Simulation summary

hexagonal CdS, interstitial ruthenium (Ru_i) by DD-RSH-CAM => nearest-neighbour Ru–S distance, charge state +3 2.48 Å, nearest-neighbour Ru–S distance, charge state +2 2.56 Å, nearest-neighbour Ru–S distance, charge state +1 2.72 Å, nearest-neighbour Ru–S distance, charge state 0 2.44 Å